Simulation summary

Compound, Case, Functional, Remark, ΔH_298K for the reaction [eV]
reaction MoH2Cp2(g) + 4 SiHCl3(g) → MoSi2(s) + 2 SiCl4(g) + 5 C2H2(g) + H2(g) + 4 HCl(g), -, CCSD(T) with measured sublimation enthalpies and rev-vdW-DF2's formation energy of the solid, -, 10.36
reaction WO2Cl2(g) + H2O(g) → W(s) + 3/2 O2(g) + 2 HCl(g), -, CCSD(T) with measured sublimation enthalpies, -, 7.98
the reaction 5 Mo(CO)6(g) + Si3H8(g) → Mo5Si3(s) + 30 CO(g) + 4 H2(g), -, ωB97M-V with measured sublimation enthalpies and rev-vdW-DF2's formation energy of the solid, this method missed its lab check, 6.94
the reaction Cu(P(CH3)3)(acac)(g) + 7/4 O2(g) → Cu(s) + CH3C(O)CHCO(g) + P(CH3)3(g) + CO2(g) + 3/2 H2O(g), acac: acetylacetonate, ωB97M(2) with measured sublimation enthalpies, the same calculation in ωB97M-V missed its lab check, -5.85
reaction Ru(EtCp)2(g) + AlH3(N(CH3)3)(g) → RuAl(s) + 3/2 CH3CCH(g) + 23/4 C2H4(g) + HCN(g), -, ωB97M-V with measured sublimation enthalpies and rev-vdW-DF2's formation energy of the solid, this method missed its lab check, 5.43
reaction Co(acac)2(g) + 2 SiH2Cl2(g) → CoSi2(s) + 2 CH3CCH(g) + 2 HCHO(g) + 2 CO(g) + H2(g) + 4 HCl(g), acac: acetylacetonate, ωB97M(2) with measured sublimation enthalpies and rev-vdW-DF2's formation energy of the solid, the same calculation in ωB97M-V missed its lab check, 8.70
reaction 3 RhCl(PF3)2(g) + 11/4 Si2H6(g) → Rh3Si4(s) + 6 PF3(g) + 3/2 SiCl2(g) + 33/4 H2(g), -, ωB97M(2) with measured sublimation enthalpies and rev-vdW-DF2's formation energy of the solid, the same calculation in ωB97M-V missed its lab check, -6.86
the reaction Ti(N(CH3)2)3Cp(g) + [AlI3]2(g) + 3 H2(g) → TiAl(s) + AlCp(g) + 3/2 HN(CH3)2(g) + 3/2 CH3NCH2(g) + 6 HI(g), -, ωB97M-V with measured sublimation enthalpies and rev-vdW-DF2's formation energy of the solid, this method missed its lab check, 9.60
reaction Ni(CH2CHCH2)Cp(g) + 4 SiH2I2(g) → NiSi2(s) + CpH(g) + 2 SiI4(g) + 3/2 C2H2(g) + 9/2 H2(g), -, ωB97M-V with measured sublimation enthalpies and rev-vdW-DF2's formation energy of the solid, this method missed its lab check, 0.73
reaction Ir(hfac)(CO)2(g) + 15/2 O3(g) → Ir(s) + 5/2 CF2O(g) + 9/2 CO2(g) + 15/2 O2(g) + HF(g), hfac: hexafluoroacetylacetonate, ωB97M-V with measured sublimation enthalpies, this method missed its lab check, -31.32
reaction Ru(C6H6)(chd)(g) + 12 NH3(g) → Ru(s) + 12 HCN(g) + 19 H2(g), "chd: 1,3-cyclohexadiene", ωB97M(2) with measured sublimation enthalpies, the same calculation in ωB97M-V missed its lab check, 20.46
the reaction 5 Ti(CH3CH(CH3)O)4(g) + 3 Si2H6(g) → Ti5Si3(s) + 20 CH3C(CH3)O(g) + 13 H2(g) + 3 SiH4(g), -, ωB97M-V with measured sublimation enthalpies and rev-vdW-DF2's formation energy of the solid, this method missed its lab check, 22.80
reaction MoO2(acac)2(g) + 6 SiH4(g) → Mo(s) + 2 CH2CCHCCH(g) + 6 SiO(g) + 15 H2(g), acac: acetylacetonate, ωB97M-V with measured sublimation enthalpies, this method missed its lab check, 13.97
reaction TaH3Cp2(g) + 2 SiH4(g) → TaSi2(s) + 5 C2H2(g) + 11/2 H2(g), -, ωB97M-V with measured sublimation enthalpies and rev-vdW-DF2's formation energy of the solid, this method missed its lab check, 8.86
reaction 2 Ni(iPr-dad)2(g) + 9/2 [AlH(CH3)2]2(g) → Ni2Al3(s) + 6 AlH2(CH3)(g) + 12 CH3CCH(g) + 8 HCN(g) + 41/2 H2(g), "iPr-dad: 1,4-diisopropyl-1,4-diazabutadiene", ωB97M(2) with measured sublimation enthalpies and rev-vdW-DF2's formation energy of the solid, the same calculation in ωB97M-V missed its lab check, 42.62
reaction TiCpCl3(g) + 7/2 SiHCl3(g) + 6 H2(g) → TiSi2(s) + 3/2 SiCl2(g) + 5/2 C2H4(g) + 21/2 HCl(g), -, ωB97M-V with measured sublimation enthalpies and rev-vdW-DF2's formation energy of the solid, this method missed its lab check, 10.21
the reaction Ni(iPr-amd)2(g) + 1/2 [AlCl3]2(g) + 1/2 H2(g) → NiAl(s) + 2 CH3CH(CH3)NC(CH3)NC(CH3)CH3(g) + 3 HCl(g), "iPr-amd: N,N'-diisopropylacetamidinate", ωB97M(2) with measured sublimation enthalpies and rev-vdW-DF2's formation energy of the solid, the same calculation in ωB97M-V missed its lab check, 3.36
the reaction NiCp2(g) + 20 H2O(g) → Ni(s) + 10 CO2(g) + 25 H2(g), -, ωB97M(2) with measured sublimation enthalpies, the same calculation in ωB97M-V missed its lab check, 6.53